{"compound": "Ag2TaNbO6", "space_group": "P4/mmm", "method": "PBEsol", "energy relative to the composition-weighted average of AgTaO3 and AgNbO3 in their Pm-3m forms [meV per atom]": 0.331}